Calculations on ThAl₄C₄ in I4/m with HSE06 yield a theoretical electronic band gap of 0.41 eV.
With r²SCAN, we obtain for MgTa5N6 in P63/mmc an incompressibility of 314 GPa.
Calculations on Ga₆SnO₁₀F₂ in Cm with rev-vdW-DF2 yield an average volume per atom of 11.4 Å^3/atom.
Calculations on a (001)-oriented surface of BaMgIn in P4/nmm with r²SCAN yield a work function Φ of 2.04 eV.
With r²SCAN, we obtain for CsScF₄ in P6̄2m a total magnetic moment per atom of 0.00 μB/atom.
Calculations on B on the C site (B_C) in 6H-SiC with r2SCAN+rVV10, against HSE06's band edges yield a defect donor level below the conduction band edge of 2.55 eV, an acceptor transition level relative to the valence band maximum of 1.06 eV and a deepest defect energy level (above the VBM or below the CBM, whichever is closer) of 1.06 eV.
With r²SCAN, we obtain for TaVO₅ in P4/n an electronic contribution to the dielectric constant from r2SCAN of 4.97.
Calculations on NaPd₅ in P6/mmm with r²SCAN yield an incompressibility of 117 GPa.
Calculations on La₃InO₆ in Ia3̄ with r²SCAN yield a modulus of rigidity of 37.9 GPa and an E of 103 GPa.
With DD-r2SCANH with spin-orbit coupling, we obtain for InAlTeO₆ in P312 an Eg^dir − Eg (DD-r2SCANH) of 0.12 eV.
With the study of a defect (r2SCAN, against HSE06's band edges), we obtain for an interstitial H atom (Hᵢ) in chalcopyrite BeSiAs₂ a ΔEf of the defect at midgap under optimal growth conditions for its formation of 2.18 eV.
With r2SCAN+rVV10, we obtain for La₅Zn₃P₃O₅Br₂ in R3̄m an E_form of -2.47 eV atom⁻¹.